First-principles data

According to r2SCAN+rVV10, the reaction O-H* + MoCl5 → O-MoCl4* + HCl at a full inhibitor layer of acetic acid (bound by AcOH + OH* → C2H3O2* + H2O; 0.7 per nm²) on methylated amorphous SiO2 with 2.8 × 10¹⁴ Si-CH3/cm² and 1.4 × 10¹⁴ OH/cm² (SiOCH model) (surface cell area 1.45 nm²) (remark: one patch of a glass that a learned potential made; the slab may have a lower form) has a reacting H–Cl bond distance at the saddle point of 1.46 Å, a reacting Mo–O bond distance at the saddle point of 2.01 Å, a reacting O–H bond distance at the saddle point of 1.33 Å and a reacting Mo–Cl bond distance at the saddle point of 2.64 Å.
According to r2SCAN+rVV10, the reaction O-H* + MoOCl4 → O-MoOCl3* + HCl at a full inhibitor layer of acetic acid (bound by AcOH + OH* → C2H3O2* + H2O; 5.4 per nm²), less one molecule per cell, on OH-terminated amorphous Al2O3 (7.2 OH nm⁻²) (surface cell area 1.11 nm²) (remark: a surface atom is drawn up, over an unknown barrier; an unconfirmed saddle; one patch of a glass that a learned potential made; the reference layer relaxed to a lower form; the slab has a lower form) has a reacting H–Cl bond distance at the saddle point of 1.52 Å, a reacting Mo–O bond distance at the saddle point of 1.88 Å, a reacting O–H bond distance at the saddle point of 1.26 Å and a reacting Mo–Cl bond distance at the saddle point of 2.94 Å.